Computed values

formula	space group	method	remark	maximum zone-center phonon frequency (no LO-TO splitting) [cm^-1]
rhombohedral In₂Ga₃SbAs₄	#160	SevenNet-l3i5+D3(BJ) (machine-learned potential)	without LO-TO splitting	236